DFT results

1. Cr₂Nb₈O₇ in I4/mmm: DFT (r2SCAN) formation energy -1.81 eV per atom
2. LaSi3As5 in R3m: r2SCAN+rVV10 formation energy -0.24 eV per atom
3. Ni₂Pd₃ in I4/mmm, u: 7.0, double counting: fixed, kelvin: 600: PBEsol+DMFT at 600 K with U = 7 eV and a fixed double counting magnetic ions' share of the states at the poorer edge of the gap by DMFT, taken as 0 if there is no gap or a wide band sets it 0.00 %
4. ZnAl₂SiO₆ in Cmce: PET-MAD, harmonic, on a structure that the potential relaxed and DFT didn't lowest optical phonon at Γ (negative if imaginary) by a learned potential 93 cm⁻¹, highest phonon at Γ without the LO shift by a learned potential 986 cm⁻¹, lowest phonon among the waves that double the cell (negative if imaginary) by a learned potential 76 cm⁻¹, most imaginary phonon (negative, or 0 if there is none) by a learned potential 0 cm⁻¹, top of the phonon spectrum by a learned potential 1056 cm⁻¹, mean phonon frequency by a learned potential 475 cm⁻¹
5. Zn₃RuO₅ in Pmma: r2SCAN+U formation energy -1.46 eV per atom
6. Zr₃Be₃Si₂B in P6̄2m: DFT (r2SCAN) density 4.98 g/cm³, cohesive energy 5.63 eV/atom, states at Fermi level 0.228 per eV per atom
7. Nb₆VGe in Pm3̄: DFT (r2SCAN) formation energy -0.19 eV per atom
8. h-boron nitride: hybrid DFT (HSE06) computed band gap 5.52 eV [experiment: band gap = 6.5 eV (hexagonal, approximate value)]
9. Cu3As2 in P-421m: r2SCAN+rVV10 density 6.90 g/cm³, cohesive energy 3.67 eV/atom, states at Fermi level 0.406 per eV per atom
10. MgAlNbWN₄ in P3m1: DFT (r2SCAN) volume 9.7 Å³ per atom
11. GeWO₄ in C2/m: hybrid DFT (HSE06) formation energy -1.78 eV per atom
12. Th₂TaOs₅B₂O₂ in I4/mmm: DFT (r2SCAN) shear modulus 86 GPa, Young's modulus 228 GPa